1. triclinic NaNpH$_2$Cl$_8$ (No. 2): DFT-HSE06 calculated bandgap energy 2.61 eV
2. LaBiF6 (Amm2): DFT-r2SCAN calculated density 6.90 g/cc
3. Dy(IO3)3 (P21/c): DFT-r2SCAN average net Bader charge per Dy atom 2.32 e, average net Bader charge per I atom 2.73 e, average net Bader charge per O atom -1.17 e
4. rhombohedral Zr$_2$Ni$_3$Sn$_2$ (No. 160): DFT-r2SCAN reflectance at 450 nm 44 %, reflectance at 550 nm 47 %, reflectance at 633 nm 46 %, reflectance at 650 nm 46 %
5. tetragonal Ag$_2$MgInTe$_4$ (No. 82): r2SCAN+rVV10 reflectance at 450 nm 22 %, reflectance at 550 nm 25 %, reflectance at 633 nm 19 %, reflectance at 650 nm 17 %
6. NaTlNpBr6 (P-31c): r2SCAN+U E$_f$ -1.54 eV per atom
7. triclinic C$_{12}$H$_{12}$Br$_4$CuN$_2$ (No. 2): r2SCAN+rVV10 K$_0$ 11 GPa
8. triclinic C$_{16}$H$_8$BrClF$_3$NO (No. 2): r2SCAN+rVV10 shifted to the HSE06 gap RI (long-wavelength limit) 1.88, clamped-ion dielectric permittivity ε(∞) 3.53, n at 589 nm 2.00, long-wavelength refractive-index anisotropy 0.620, double refraction for 589 nm light 0.836, direct absorption onset at α = 1 μm⁻¹ 3.14 eV
9. trigonal YbMg$_2$Sb$_2$ (No. 164): r2SCAN+rVV10 optical dielectric constant (real part, 633 nm) 11, imaginary permittivity ε″ at 633 nm 3.1
10. ScIn2VO6 (R3): r2SCAN+U V$_{zz}$(Sc) 1.17 ×10²¹ V/m², quadrupole asymmetry parameter for scandium 0.00, size of the Sc NMR quadrupolar coupling C$_Q$ 6.21 MHz, maximum scandium nuclear quadrupole resonance (NQR) frequency 1.33 MHz, V$_{zz}$(V) 8.50 ×10²¹ V/m², quadrupole asymmetry parameter for vanadium 0.01
11. PbYF7 (P21): DFT-r2SCAN volume 15.5 Å³/atom
12. rhombohedral Ac$_3$BiSn$_4$O$_{14}$ (No. 166): r2SCAN shifted to the HSE06 gap direct absorption onset at α = 1 μm⁻¹ 4.70 eV, calculated E$_{onset}$ − E$_g$ 0.59 eV, direct absorption onset at α = 10 μm⁻¹ 5.02 eV, direct optical absorption coefficient α at λ = 589 nm 0.00 per μm, limiting efficiency of a 0.5-micrometre-thick solar cell based on the direct absorption spectrum 0.0 %